Simulation summary

| Compound | Space group | System | Theory | Remark | Result |
|---|---|---|---|---|---|
| F at the position of one O atom in amorphous Al2O3 between Pt(111) electrodes | - | site coordinated to 2 Al and 1 Pt, 2.5 Å from the electrode's surface plane at interface 1, 9.9×10¹³ cm⁻² | LAK | one site in one model; run without spin | Bader electron transfer from the defect to the electrode 0.44; Bader effective charge of the F atom (negative = electrons gained) -0.94 e |
| a-Si3N4 surface bearing 4.3 NH2 groups and 4.3 NH groups per nm² | - | reaction [C5H9O2]* + MoCl5 → Cl* + [C5H9O2]MoCl4 at a full inhibitor layer of pivalic acid (bound by tBuCOOH + NH2* → C5H9O2* + NH3; 3.4 per nm²), less one molecule per cell,, 1.16 nm² supercell, gas pressure 10 Pa | transition-state theory on r2SCAN+rVV10 | not checked against measurements; its edge-sharing tetrahedra may be unusually reactive; one patch of a glass that a learned potential made; the slab has a lower form; with estimated vibrations | log10(r_net / s⁻¹) per site at 250 °C, competing reactions neglected -19.7; log10(r_net / s⁻¹) per site at 400 °C, competing reactions neglected -15.8; log10(r_net / s⁻¹) per site at 550 °C, competing reactions neglected -13.3 |
| amorphous Al2O3 with 7.2 OH per nm² | - | reaction O-H* + Ru(tmm)(CO)3 → O-Ru(CO)3(tmm·H)* (Ru(tmm)(CO)3 = tricarbonyl(trimethylenemethane)ruthenium) at a full inhibitor layer of ethanol (bound by EtOH + OH* → C2H5O* + H2O; 5.4 per nm²), 1.11 nm² cell, gas at 10 Pa | transition-state theory on rev-vdW-DF2//r2SCAN+rVV10 | not checked against measurements; from a constrained structure, not a true saddle; one patch of a glass that a learned potential made; the final products' energy is unknown; the slab has a lower form; with estimated vibrations | log10(r_net / s⁻¹) per site at 150 °C, competing reactions neglected -52.4; log10(r_net / s⁻¹) per site at 250 °C, competing reactions neglected -42.7; log10(r_net / s⁻¹) per site at 350 °C, competing reactions neglected -36.1 |
| Cu | Fm-3m | substitutional Ru-P pair (both on Cu sites), separated by 3.63 Å, their lattice sites by 3.57 Å, 4 host atoms adjacent to both, 108-site supercell | RPBE on rescaled r2SCAN geometries | the same calculation in r2SCAN missed its lab check on indium's pairs in Cu and Ag | binding energy of the complex (positive if association is favoured) -0.062 eV |
| α-cristobalite SiO2(101) with 4.9 single Si-OH groups per nm² | - | reaction O-HfI3* + H2S → O-HfI2(SH)* + HI (co-reactant's ligand exchange; following O-H* + HfI4 → O-HfI3* + HI; the grafted Hf is bonded to one O and one OH of the surface), cell cross-section 1.63 nm² parallel to the surface | transition-state theory on rev-vdW-DF2//r2SCAN+rVV10 | r2SCAN+rVV10 missed its lab check on barriers; the products lie above the transition state | log10 of the gas-surface reaction rate in s⁻¹ per free site at a reactant gas pressure of 1 Torr and 100 °C -3.7; log10 of the gas-surface reaction rate in s⁻¹ per free site at a reactant gas pressure of 1 Torr and 200 °C -2.7; log10 of the gas-surface reaction rate in s⁻¹ per free site at a reactant gas pressure of 1 Torr and 300 °C -2.0; log10 of the gas-surface reaction rate in s⁻¹ per free site at a reactant gas pressure of 1 Torr and 400 °C -1.5; log10 of the surface reaction rate constant in s⁻¹, starting from the adsorbed state, at 100 °C 0.1; log10 of the surface reaction rate constant in s⁻¹, starting from the adsorbed state, at 200 °C 2.5 |
| gas-phase dissociation ZnCl(OiPr) → Zn(OiPr) + Cl | - | - | ωB97M-V//ωB97X-D3(BJ) | not checked against measurements | bond dissociation energy (BDE) at 0 K 4.51 eV |
| amorphous InGaZnO4 (cooled at 3 K/ps) | - | Zn atom (neighbours O at 1.85, 1.87 and 2.00 Å; nearest metal Ga at 3.04 Å; 2.22 Å from the defect) at an O vacancy (charge +2; the missing O was bonded to 1 In, 1 Ga and 2 Zn; nearest metals Zn at 2.2 Å, In at 2.5 Å, Ga at 2.7 Å, Zn at 3.0 Å and In at 3.5 Å) | HSE06 ΔSCF on r2SCAN geometries | not checked against measurements; a learned potential made the glass; includes a lasting rearrangement of the glass; without the cell's charged background, about 0.2 eV higher per unit of positive charge | ΔE_B(Zn 2p) with respect to the pristine-film Zn average 1.14 eV |
| gaseous CrCl2 | - | name: chromium dichloride | binary-encounter-Bethe (BEB) theory on Hartree-Fock orbitals with an ωB97M-V threshold | not checked against measurements; Hartree-Fock's electronic state may differ from DFT's | peak total electron-impact ionisation cross-section 9.50 Å²; electron energy E_max at peak ionization cross section 72 eV |